DFT results

zinc-blende BN, defect pair of a vacancy on the nitrogen sublattice and a vacancy on the boron sublattice, charge -1, spin 1/2, about Cs symmetry, nucleus: B with 4 N at 1.51 to 1.59 Å, 1.51 Å from the atom with the most spin; HSE06 (remark: in a test radical the isotropic part was over 25% off the all-electron value); boron-11 hyperfine tensor eigenvalue closest to zero: -13.2 MHz; ¹¹B principal hyperfine component A2 (intermediate in magnitude): -20.7 MHz; largest-magnitude principal value of the ¹¹B hyperfine tensor: -21.5 MHz; core-polarization contribution to the ¹¹B isotropic hyperfine coupling constant: 2.12 MHz